Relaxed structures from a DFT study of the Ga vacancy at the perfect basal screw dislocation in GaN (P63mc)

They can include metastable forms and reference structures, such as a clean host or a free molecule. Learned potentials proposed many of the starting structures, and made any amorphous part.

The defect in the perfect supercell (Ga287N288, charge +2, net moment 1 μB), relaxed in r2SCAN:
575
Lattice="16.5425 -15.5511 0 16.5425 15.5511 0 0 0 12.7345" pbc="T T T"
N 18.369 -13.533 0.02
Ga 14.695 -12.925 0.037
N 14.704 -10.996 0.003
Ga 12.861 -10.359 0.003
Ga 18.376 -10.388 0.004
N 12.866 -8.413 0
N 18.379 -8.428 0
Ga 9.192 -7.78 -0.001
Ga 14.704 -7.772 0.001
Ga 20.212 -7.775 -0.001
N 14.704 -5.823 -0.001
N 20.216 -5.825 0
N 25.729 -5.824 0.002
Ga 18.379 -5.183 0
Ga 23.89 -5.184 0.001
N 18.379 -3.231 -0.001
N 23.893 -3.232 0.002
N 29.408 -3.235 0.006
Ga 20.216 -2.593 0
Ga 25.727 -2.596 0.004
N 31.236 -0.654 0.026
N 20.218 -0.64 0.001
N 25.732 -0.642 0.005
Ga 18.379 -0.003 0
Ga 23.889 -0.003 0.003
Ga 29.348 0.003 0.033
N 23.896 1.95 0.001
N 29.412 1.949 0.005
N 18.379 1.951 0
Ga 20.218 2.585 0.001
Ga 25.73 2.59 0.003
N 14.698 4.538 0
N 20.218 4.541 0.001
N 25.735 4.543 0.001
Ga 12.861 5.177 -0.001
Ga 18.378 5.169 0.002
Ga 23.895 5.178 0.001
N 12.86 7.133 0.002
N 18.377 7.131 0.005
N 23.895 7.135 -0.001
Ga 20.225 7.742 0
Ga 9.186 7.775 0
Ga 14.697 7.759 0.004
N 14.701 9.724 0.004
Ga 18.359 10.239 0.037
Ga 12.856 10.356 0.006
Ga 14.696 12.931 0.024
N 18.336 12.169 0.08
N 15.615 -13.593 1.604
Ga 17.468 -12.971 1.577
N 11.948 -11.007 1.594
N 17.453 -11.001 1.606
Ga 15.625 -10.357 1.602
Ga 21.133 -10.358 1.583
N 10.11 -8.416 1.591
N 15.621 -8.411 1.593
N 21.134 -8.413 1.591
Ga 11.948 -7.775 1.592
Ga 17.461 -7.776 1.59
Ga 22.972 -7.771 1.591
N 6.43 -5.821 1.588
N 11.947 -5.824 1.589
N 17.461 -5.825 1.591
N 22.973 -5.822 1.593
Ga 10.112 -5.189 1.587
Ga 15.624 -5.184 1.591
Ga 21.134 -5.183 1.591
Ga 26.644 -5.189 1.595
N 4.574 -3.211 1.568
N 10.105 -3.234 1.582
N 15.622 -3.232 1.589
N 21.136 -3.231 1.592
N 26.648 -3.235 1.596
Ga 6.431 -2.615 1.578
Ga 11.949 -2.596 1.586
Ga 17.461 -2.593 1.591
Ga 22.972 -2.594 1.594
Ga 28.481 -2.606 1.605
N 6.426 -0.649 1.571
N 11.943 -0.643 1.585
N 17.46 -0.64 1.591
N 22.975 -0.641 1.595
N 28.479 -0.649 1.612
Ga 10.114 -0.001 1.577
Ga 15.624 -0.004 1.589
Ga 21.135 -0.004 1.593
Ga 26.634 -0.002 1.602
Ga 32.155 0.026 1.61
N 10.104 1.95 1.584
N 15.62 1.95 1.59
N 21.138 1.95 1.592
N 26.652 1.949 1.595
N 4.599 1.966 1.59
Ga 6.46 2.625 1.576
Ga 11.948 2.589 1.588
Ga 17.459 2.584 1.592
Ga 22.975 2.586 1.593
Ga 28.482 2.596 1.603
N 11.941 4.541 1.591
N 17.458 4.54 1.594
N 22.978 4.541 1.592
N 6.432 4.554 1.589
Ga 10.107 5.184 1.589
Ga 15.615 5.166 1.594
Ga 21.139 5.169 1.594
Ga 26.65 5.183 1.593
N 10.104 7.135 1.592
N 15.609 7.121 1.597
N 21.14 7.128 1.594
Ga 17.448 7.73 1.611
Ga 11.941 7.769 1.595
Ga 22.978 7.765 1.591
N 11.943 9.725 1.597
N 17.439 9.679 1.628
Ga 15.608 10.337 1.609
Ga 21.137 10.337 1.591
N 15.604 12.296 1.609
Ga 17.441 12.909 1.625
N 0.818 -0.723 1.761
Ga 4.749 0.127 1.874
N 18.376 -13.595 3.197
Ga 14.698 -12.952 3.197
N 14.701 -11.006 3.19
N 20.215 -10.995 3.18
Ga 12.864 -10.364 3.187
Ga 18.37 -10.356 3.185
N 12.866 -8.415 3.184
N 18.379 -8.41 3.186
N 23.891 -8.412 3.183
Ga 9.193 -7.781 3.183
Ga 14.704 -7.772 3.185
Ga 20.216 -7.769 3.183
N 9.19 -5.825 3.179
N 14.704 -5.822 3.183
N 20.217 -5.821 3.184
N 25.729 -5.824 3.187
Ga 7.357 -5.194 3.181
Ga 12.868 -5.185 3.181
Ga 18.378 -5.183 3.183
Ga 23.89 -5.184 3.185
N 7.345 -3.233 3.168
N 12.865 -3.233 3.178
N 18.378 -3.231 3.183
N 23.892 -3.232 3.186
N 29.403 -3.237 3.194
Ga 3.662 -2.622 3.184
Ga 9.196 -2.605 3.175
Ga 14.705 -2.594 3.18
Ga 20.216 -2.593 3.184
Ga 25.727 -2.597 3.19
N 3.659 -0.656 3.171
N 9.199 -0.648 3.172
N 14.703 -0.642 3.18
N 20.217 -0.64 3.184
N 25.73 -0.643 3.192
N 31.234 -0.643 3.198
Ga 1.826 0.025 3.196
Ga 7.397 0.004 3.197
Ga 12.87 -0.004 3.176
Ga 18.378 -0.004 3.184
Ga 23.889 -0.003 3.188
Ga 29.396 0.002 3.2
N 7.349 1.949 3.17
N 12.862 1.949 3.179
N 18.379 1.95 3.184
N 23.895 1.95 3.186
N 29.406 1.951 3.19
Ga 3.649 2.628 3.196
Ga 9.198 2.596 3.178
Ga 14.703 2.584 3.183
Ga 20.218 2.582 3.185
Ga 25.73 2.59 3.188
N 9.186 4.543 3.181
N 14.698 4.537 3.187
N 20.219 4.537 3.185
N 25.735 4.542 3.185
Ga 7.353 5.194 3.183
Ga 12.862 5.177 3.184
Ga 18.38 5.165 3.19
Ga 23.895 5.177 3.184
N 12.858 7.131 3.187
N 18.382 7.12 3.196
N 23.896 7.134 3.182
Ga 9.187 7.776 3.184
Ga 14.695 7.76 3.192
Ga 20.218 7.756 3.185
N 14.694 9.716 3.198
N 20.217 9.721 3.179
Ga 18.374 10.335 3.201
Ga 12.857 10.358 3.193
N 18.378 12.296 3.209
Ga 14.692 12.952 3.2
N 15.623 -13.604 4.783
Ga 17.453 -12.952 4.784
N 11.948 -11.008 4.779
N 17.46 -11.006 4.781
Ga 15.621 -10.361 4.779
Ga 21.139 -10.353 4.772
N 10.111 -8.417 4.774
N 15.623 -8.413 4.777
N 21.136 -8.409 4.774
Ga 11.949 -7.777 4.775
Ga 17.459 -7.768 4.777
Ga 22.973 -7.769 4.775
N 6.434 -5.828 4.77
N 11.949 -5.825 4.773
N 17.46 -5.82 4.776
N 22.973 -5.821 4.777
Ga 10.114 -5.191 4.771
Ga 15.623 -5.182 4.775
Ga 21.134 -5.181 4.776
Ga 26.645 -5.187 4.78
N 4.598 -3.24 4.759
N 10.11 -3.236 4.765
N 15.621 -3.231 4.774
N 21.135 -3.23 4.776
N 26.649 -3.234 4.781
Ga 6.439 -2.603 4.766
Ga 11.952 -2.597 4.77
Ga 17.46 -2.593 4.775
Ga 22.972 -2.594 4.778
Ga 28.483 -2.598 4.785
N 0.92 -0.645 4.801
N 6.435 -0.642 4.756
N 11.954 -0.644 4.769
N 17.459 -0.641 4.775
N 22.974 -0.641 4.779
N 28.489 -0.644 4.788
Ga 4.605 0.005 4.79
Ga 10.129 -0.002 4.768
Ga 15.622 -0.005 4.774
Ga 21.134 -0.004 4.777
Ga 26.646 -0.002 4.782
Ga 32.161 -0.003 4.785
N 10.108 1.949 4.767
N 15.619 1.948 4.775
N 21.138 1.949 4.777
N 26.652 1.949 4.779
N 4.593 1.951 4.76
Ga 6.437 2.601 4.767
Ga 11.95 2.589 4.772
Ga 17.459 2.582 4.777
Ga 22.974 2.586 4.777
Ga 28.485 2.593 4.781
N 6.43 4.546 4.77
N 11.943 4.541 4.776
N 17.457 4.537 4.779
N 22.977 4.541 4.776
Ga 10.108 5.184 4.774
Ga 15.619 5.172 4.778
Ga 21.138 5.173 4.776
Ga 26.651 5.181 4.777
N 10.104 7.135 4.776
N 15.619 7.128 4.78
N 21.139 7.13 4.775
Ga 11.941 7.769 4.779
Ga 17.456 7.758 4.783
Ga 22.978 7.764 4.774
N 11.942 9.724 4.783
N 17.456 9.717 4.79
Ga 21.142 10.349 4.772
Ga 15.617 10.355 4.784
N 15.622 12.315 4.787
Ga 17.455 12.95 4.793
N 3.673 -0.653 6.327
Ga 7.388 0.002 6.344
N 18.382 -13.603 6.377
Ga 14.7 -12.954 6.367
N 14.705 -11.008 6.371
N 20.217 -11.001 6.361
Ga 12.865 -10.365 6.369
Ga 18.379 -10.356 6.367
N 12.867 -8.415 6.368
N 18.379 -8.411 6.368
N 23.891 -8.413 6.366
Ga 9.194 -7.782 6.366
Ga 14.704 -7.772 6.367
Ga 20.216 -7.768 6.366
N 9.194 -5.827 6.363
N 14.704 -5.822 6.367
N 20.216 -5.82 6.367
N 25.729 -5.824 6.371
Ga 7.36 -5.196 6.36
Ga 12.867 -5.185 6.365
Ga 18.378 -5.181 6.367
Ga 23.89 -5.184 6.369
N 7.36 -3.239 6.35
N 12.863 -3.233 6.364
N 18.378 -3.23 6.367
N 23.893 -3.232 6.37
N 29.411 -3.235 6.375
Ga 3.679 -2.611 6.351
Ga 9.201 -2.6 6.357
Ga 14.704 -2.594 6.366
Ga 20.216 -2.593 6.368
Ga 25.727 -2.596 6.372
N 9.207 -0.646 6.352
N 14.702 -0.641 6.367
N 20.217 -0.64 6.369
N 25.73 -0.643 6.371
N 31.257 -0.643 6.389
Ga 1.842 0.002 6.376
Ga 12.868 -0.004 6.365
Ga 18.378 -0.005 6.368
Ga 23.889 -0.003 6.369
Ga 29.41 -0.001 6.371
N 12.861 1.949 6.365
N 18.379 1.949 6.368
N 23.895 1.95 6.369
N 29.411 1.949 6.373
N 7.355 1.951 6.352
Ga 3.674 2.609 6.356
Ga 9.197 2.594 6.36
Ga 14.702 2.586 6.367
Ga 20.217 2.584 6.368
Ga 25.73 2.589 6.37
N 9.188 4.543 6.364
N 14.699 4.54 6.369
N 20.218 4.54 6.367
N 25.735 4.541 6.369
Ga 7.354 5.19 6.362
Ga 12.863 5.178 6.368
Ga 18.378 5.171 6.369
Ga 23.896 5.176 6.367
N 12.862 7.133 6.37
N 18.379 7.129 6.372
N 23.898 7.131 6.364
Ga 9.186 7.775 6.368
Ga 14.699 7.766 6.371
Ga 20.218 7.759 6.365
N 14.701 9.724 6.376
N 20.216 9.719 6.36
Ga 12.861 10.359 6.372
Ga 18.38 10.354 6.372
N 18.382 12.316 6.385
Ga 14.701 12.952 6.377
Ga 4.667 0.019 7.849
N 4.614 -3.255 7.926
Ga 6.451 -2.603 7.938
N 6.473 -0.648 7.923
N 4.605 1.963 7.936
Ga 6.446 2.605 7.945
Ga 21.149 10.341 7.943
N 15.628 -13.596 7.964
Ga 17.46 -12.945 7.96
N 11.949 -11.008 7.962
N 17.463 -11.005 7.96
Ga 15.624 -10.357 7.957
Ga 21.14 -10.355 7.952
N 10.111 -8.417 7.958
N 15.623 -8.412 7.96
N 21.135 -8.411 7.957
Ga 11.948 -7.775 7.958
Ga 17.461 -7.769 7.96
Ga 22.973 -7.771 7.958
N 6.44 -5.832 7.953
N 11.947 -5.824 7.957
N 17.46 -5.821 7.96
N 22.973 -5.822 7.96
Ga 10.112 -5.189 7.956
Ga 15.623 -5.183 7.959
Ga 21.134 -5.182 7.96
Ga 26.645 -5.188 7.962
N 10.105 -3.234 7.955
N 15.621 -3.231 7.958
N 21.136 -3.231 7.96
N 26.652 -3.234 7.965
Ga 11.948 -2.596 7.957
Ga 17.46 -2.593 7.959
Ga 22.972 -2.593 7.961
Ga 28.486 -2.605 7.963
N 0.931 -0.645 8.016
N 11.943 -0.642 7.957
N 17.459 -0.64 7.96
N 22.975 -0.641 7.962
N 28.487 -0.649 7.957
Ga 10.112 -0.004 7.954
Ga 15.622 -0.004 7.958
Ga 21.135 -0.004 7.96
Ga 26.639 -0.003 7.959
Ga 32.179 0.014 7.963
N 10.103 1.948 7.954
N 15.62 1.949 7.958
N 26.654 1.948 7.962
N 21.138 1.95 7.96
Ga 11.946 2.588 7.957
Ga 17.459 2.584 7.959
Ga 22.974 2.586 7.96
Ga 28.483 2.595 7.958
N 6.433 4.549 7.954
N 11.942 4.542 7.959
N 17.457 4.54 7.96
N 22.977 4.541 7.959
Ga 10.107 5.183 7.957
Ga 15.62 5.175 7.96
Ga 21.139 5.173 7.958
Ga 26.651 5.182 7.96
N 10.105 7.135 7.96
N 15.62 7.134 7.963
N 21.141 7.13 7.955
Ga 11.942 7.771 7.961
Ga 17.458 7.76 7.96
Ga 22.981 7.762 7.956
N 11.944 9.727 7.965
N 17.46 9.724 7.965
Ga 15.62 10.355 7.963
N 15.629 12.319 7.973
Ga 17.462 12.944 7.976
N 3.774 -0.652 9.379
Ga 14.696 -12.927 9.528
N 20.219 -10.998 9.545
Ga 9.193 -7.78 9.549
N 9.19 -5.824 9.548
Ga 7.356 -5.193 9.544
Ga 12.867 -5.185 9.549
N 7.342 -3.232 9.547
N 12.863 -3.233 9.548
Ga 3.708 -2.613 9.494
Ga 9.19 -2.599 9.546
Ga 14.704 -2.594 9.55
N 9.18 -0.644 9.55
Ga 1.991 0.049 9.467
Ga 7.356 -0.002 9.532
Ga 12.866 -0.004 9.548
Ga 29.358 0.003 9.537
N 7.344 1.947 9.544
N 12.862 1.949 9.548
Ga 3.687 2.623 9.528
Ga 9.191 2.591 9.545
Ga 14.702 2.586 9.549
N 9.185 4.542 9.548
Ga 7.352 5.19 9.546
N 23.897 7.132 9.55
Ga 20.221 7.753 9.546
N 20.223 9.716 9.54
Ga 18.388 10.331 9.549
N 18.391 -13.6 9.554
N 14.703 -10.998 9.552
Ga 12.861 -10.359 9.553
Ga 18.375 -10.361 9.555
N 12.866 -8.413 9.551
N 18.379 -8.414 9.551
N 23.891 -8.413 9.55
Ga 14.705 -7.772 9.552
Ga 20.216 -7.772 9.55
N 14.704 -5.823 9.55
N 20.216 -5.823 9.551
N 25.729 -5.824 9.554
Ga 18.379 -5.183 9.552
Ga 23.89 -5.184 9.552
N 18.378 -3.231 9.551
N 23.893 -3.232 9.553
N 29.417 -3.231 9.562
Ga 20.216 -2.593 9.552
Ga 25.727 -2.596 9.554
N 14.701 -0.641 9.55
N 20.217 -0.64 9.552
N 25.733 -0.642 9.554
N 31.255 -0.648 9.557
Ga 18.379 -0.003 9.551
Ga 23.89 -0.003 9.553
N 23.896 1.95 9.553
N 29.414 1.948 9.555
N 18.379 1.951 9.551
Ga 20.217 2.584 9.551
Ga 25.73 2.59 9.553
N 14.699 4.541 9.551
N 20.218 4.54 9.55
N 25.735 4.542 9.552
Ga 12.862 5.179 9.55
Ga 18.379 5.169 9.55
Ga 23.896 5.176 9.551
N 12.862 7.135 9.553
N 18.381 7.128 9.55
Ga 9.186 7.775 9.551
Ga 14.698 7.766 9.553
N 14.702 9.732 9.559
Ga 12.858 10.359 9.556
N 18.4 12.315 9.567
Ga 14.707 12.937 9.558
Ga 4.598 0.048 10.963
N 15.614 -13.588 11.146
N 11.949 -11.008 11.145
N 17.454 -11.019 11.134
Ga 15.627 -10.36 11.144
Ga 21.136 -10.361 11.145
N 10.11 -8.416 11.142
N 15.623 -8.414 11.143
N 21.135 -8.414 11.142
Ga 11.947 -7.774 11.143
Ga 17.462 -7.775 11.146
Ga 22.971 -7.771 11.141
N 6.433 -5.826 11.137
N 11.946 -5.823 11.141
N 17.461 -5.825 11.143
N 22.973 -5.822 11.143
Ga 10.111 -5.188 11.139
Ga 15.624 -5.184 11.142
Ga 21.134 -5.183 11.143
Ga 26.644 -5.188 11.145
N 4.575 -3.236 11.129
N 10.104 -3.233 11.138
N 15.622 -3.232 11.141
N 21.136 -3.231 11.143
N 26.651 -3.233 11.146
Ga 6.425 -2.606 11.138
Ga 11.948 -2.596 11.139
Ga 17.46 -2.593 11.142
Ga 22.972 -2.594 11.145
Ga 28.482 -2.601 11.15
N 6.384 -0.645 11.147
N 11.941 -0.642 11.14
N 17.46 -0.64 11.143
N 22.975 -0.641 11.145
N 28.491 -0.641 11.149
Ga 10.11 -0.002 11.136
Ga 15.623 -0.004 11.141
Ga 21.135 -0.003 11.143
Ga 26.637 -0.001 11.147
N 10.104 1.949 11.136
N 26.655 1.95 11.146
N 4.588 1.951 11.13
N 15.62 1.95 11.141
N 21.138 1.951 11.143
Ga 6.437 2.604 11.133
Ga 11.947 2.589 11.139
Ga 17.459 2.585 11.143
Ga 22.975 2.586 11.144
Ga 28.485 2.597 11.147
N 6.43 4.545 11.137
N 11.942 4.542 11.141
N 17.458 4.541 11.143
N 22.978 4.541 11.143
Ga 10.107 5.183 11.139
Ga 15.617 5.17 11.143
Ga 21.139 5.17 11.141
Ga 26.65 5.182 11.144
N 10.104 7.135 11.143
N 15.616 7.129 11.145
N 21.14 7.128 11.139
Ga 17.454 7.743 11.139
Ga 11.941 7.77 11.144
Ga 22.98 7.763 11.14
N 11.943 9.726 11.147
N 17.456 9.708 11.14
Ga 21.139 10.331 11.13
Ga 17.489 -12.985 11.182
Ga 31.816 0.127 11.168
Ga 15.618 10.34 11.15
N 15.648 12.344 11.16
Ga 17.51 12.781 11.218
N 1.939 -0.925 11.322
N 3.015 -0.927 11.942
N 20.227 -11.017 12.732
N 23.89 -8.412 12.733
N 9.188 -5.825 12.731
Ga 7.356 -5.194 12.728
Ga 12.868 -5.185 12.732
N 7.343 -3.232 12.725
N 12.864 -3.233 12.73
Ga 3.59 -2.773 12.722
Ga 9.191 -2.597 12.727
Ga 14.705 -2.594 12.732
N 9.171 -0.641 12.725
N 14.702 -0.641 12.732
Ga 7.35 0.014 12.709
Ga 12.867 -0.004 12.729
N 12.861 1.949 12.73
N 7.347 1.955 12.723
Ga 3.627 2.568 12.721
Ga 9.197 2.596 12.726
Ga 14.702 2.584 12.733
N 9.185 4.544 12.732
Ga 7.353 5.193 12.727
N 20.223 9.707 12.731
